Compound; Case; Method; Remark; Result
α-cristobalite SiO2(101) with 4.9 single silanols per nm²; "reaction O-Hf(OMe)3* + H2O → O-Hf(OH)(OMe)2* + MeOH (co-reactant's ligand exchange; following O-H* + Hf(OMe)4 → O-Hf(OMe)3* + MeOH; the grafted Hf is bonded to one O and one OH of the surface), 1.63 nm² cell"; RPBE//r2SCAN+rVV10; r2SCAN+rVV10 missed its lab check on barriers; "activation energy with respect to the adsorbed reactant 0.39 eV; transition state energy with respect to the isolated reactants 0.03 eV; reverse reaction barrier relative to the adsorbed product state 0.24 eV; overall kinetic barrier for reaction and desorption (largest cumulative climb between any state and a later one) 0.39 eV"
NH2/NH-terminated β-Si3N4(0001) (6.0 NH2 nm⁻², 6.0 NH nm⁻²); "reaction N-H* + N-SiH3* → (N)2SiH2* + H2 (later ligand exchange; following N-H* + SiH3(NiPr2) → N-SiH3* + HNiPr2; the grafted Si is bonded to one NH of the surface), periodic surface cell, 1.50 nm²"; r2SCAN+rVV10; this method missed its lab check on barriers; "activation energy 2.12 eV; reverse reaction barrier relative to the adsorbed product state 2.12 eV"
non-crystalline HfO2 with 6.7 surface OH groups per square nanometer; reaction O-H* + MoOF4 → O-MoOF3* + HF, simulation cell cross-section 1.19 nm²; rev-vdW-DF2//r2SCAN+rVV10; "r2SCAN+rVV10 missed its lab check on barriers; includes a rearrangement of the surface; one patch of a glass that a learned potential made; the adsorbed molecule has a nearly broken bond; the products lie above the transition state; the saddle covers only part of the step"; energy barrier with respect to the adsorbed state 0.85 eV
Si(100)-(2×1), with one Cl on each dimer atom; "etch step (*Ge)SiCl3 → *GeCl + SiCl2(g) (SiCl2 leaving; once the site has reacted with 2 Cl2; Ge in place of two of the site's Si neighbours), 1.18 nm² cell"; ωB97M-V//r2SCAN+rVV10; "r2SCAN+rVV10 missed its lab check on barriers; includes the strain of a crowded layer"; "activation energy 1.40 eV; activation energy of the reverse reaction, measured from the adsorbed products 0.31 eV; overall barrier height with desorption, max(Ej − Ei) for state j after state i 1.40 eV"
clean Si(001)-2×1; "reaction H2O(g) → OH* + H* (dissociative adsorption; OH goes to the Si atom and H to the Ge atom) at neighbouring atoms of two dimers in one row (bare Si and bare Ge), 2.36 nm² cell"; RPBE//r2SCAN+rVV10; "r2SCAN+rVV10 missed its lab check on barriers; the adsorbed state is at another site; the path was followed in a higher electronic state"; activation energy with respect to the adsorbed reactant 0.57 eV
clean Si(001)-(2×1); reaction C (adatom) + Si (top layer) → C (top layer) + Si (adatom) (an adatom's exchange into the top layer), periodic surface cell, 2.36 nm²; RPBE//r2SCAN+rVV10; not checked against measurements; "activation energy 0.87 eV; reverse activation energy 1.34 eV"
clean Si(001)-2×1, with its top layer of Ge; reaction Bi (adatom) + Ge (top layer) → Bi (top layer) + Ge (adatom) (an adatom's exchange into the top layer), 2.36 nm² cell; rev-vdW-DF2//r2SCAN+rVV10; not checked against measurements; "activation energy 0.73 eV; reverse activation energy 1.03 eV"
non-crystalline Al2O3 with 7.2 surface OH groups per square nanometer; "reaction C6H4N3* + H* → benzotriazole at a full inhibitor layer of benzotriazole (bound by benzotriazole + OH* → C6H4N3* + H2O; 3.6 per nm²), simulation cell cross-section 1.11 nm²"; HSE06-D3(BJ)//r2SCAN+rVV10; "r2SCAN+rVV10 missed its lab check on layers' densities and losses; one patch of a glass that a learned potential made; other bonds change too; the slab has a lower form"; "activation barrier 0.07 eV; largest Ea from a path minimum 0.13 eV; reaction energy excluding product desorption -0.17 eV; ΔEr (gaseous product desorbed) 1.50 eV; desorption energy of the gaseous by-product 1.66 eV"
unpassivated GaN(10-10) surface; reaction Hf(NMe2)4 → Hf(NMe2)3* + NMe2* (dissociative adsorption), periodic surface cell, 0.99 nm²; r2SCAN+rVV10; "this method missed its lab check on barriers; a higher saddle may lie on the way; crowded by its periodic images; other bonds change too"; "activation energy with respect to the adsorbed reactant 0.55 eV; transition state energy with respect to the isolated reactants -4.19 eV; reverse activation energy 0.14 eV"
clean W(110); "reaction Mo(PhEt)2 → C16H19Mo* + H* (by C-H scission; Mo(PhEt)2 = bis(ethylbenzene)molybdenum) at a full inhibitor layer of butanethiol (bound by BuSH → C4H9* + S* + ½ H2; 2.7 per nm²), simulation cell cross-section 1.48 nm²"; rev-vdW-DF2//r2SCAN+rVV10; "not checked against measurements; an unconfirmed saddle; the inhibitors move aside, over an unknown barrier"; energy barrier with respect to the adsorbed state 1.49 eV
otherwise H-terminated Ge(001)-2×1 with −1.5% in-plane strain; reaction Cl* + H* → HCl(g) (recombinative desorption) with one atom from each of two neighbouring top atoms that aren't dimerised (GeH-Cl and GeH-H), periodic surface cell, 2.48 nm²; HSE06-D3(BJ)//r2SCAN+rVV10 with a ωB97M-V cluster correction; "r2SCAN+rVV10 missed its lab check on barriers; a lower path may exist"; "activation energy 2.26 eV; reverse reaction barrier relative to the adsorbed product state 1.83 eV"
TiN(100) (clean surface); reaction CF3C2H4SH → C3H4F3S* + H* (by S-H scission, with the H going to the surface's N), simulation cell cross-section 1.16 nm²; RPBE//r2SCAN+rVV10; r2SCAN+rVV10 missed its lab check on barriers; "energy barrier with respect to the adsorbed state 0.24 eV; TS energy relative to separated reactants 0.50 eV"